Computed values

| compound | system | theory | remark | result |
|---|---|---|---|---|
| N2O/Si(100)-(2×1)-H (one H bonded to each dimer atom) | coverage 0.85 per nm², reacted: split into N2 (unbound) and O (on Si), 1 N-O bond opened | r²SCAN+rVV10 | not checked against measurements; other products may be lower | reactive adsorption energy relative to the gas-phase molecule (negative = exothermic) -4.52 eV |
| gaseous WCl5(NHMe2) | name: pentachloro(dimethylamine)tungsten | binary-encounter-Bethe (BEB) theory on Hartree-Fock orbitals with an ωB97M-V threshold | not checked against measurements; its ionization threshold is unsure; Hartree-Fock's electronic state may differ from DFT's | peak total electron-impact ionisation cross-section 26.4 Å²; electron energy at the peak of the ionisation cross section 74 eV |